First-principles data

[MACE-MPA-0 (machine-learned potential)] BaCrS2 (space group P4/nmm, No. 129), +1.5% isotropic strain within the (001) plane: V/N = 25.2 A^3/atom
[GGA-PBEsol] In2AlGaS4 (space group C2), at 6 GPa: lattice parameter a = 9.368 Å, cell parameter along the b axis = 7.286 Å, cell length c = 5.889 Å, crystallographic density D_x = 4.830 g/cm3, mean NN distance = 2.432 Å, shortest Al nearest-neighbour distance = 2.257 Å
[vdW-DF2] Sc4IrCoPt2 (space group R-3m, No. 166), cell parameters taken from Sc4IrCoNi2: average DOS within approximately ±0.2 eV of the Fermi level = 0.627 states/eV per atom, DOS spin polarization near E_F = -7.13 %, largest single-site spin moment (m_max) = 0.490 μ_B
[r²SCAN] Mo5RuGe2 (space group P-4m2, No. 115): crystallographic density D_x = 10.16 g/cm3, mean NN distance = 2.518 Å, lattice parameter a = 4.908 Å, cell length c = 4.927 Å, average distance from the Mo site to its 14 nearest neighbors = 2.856 Å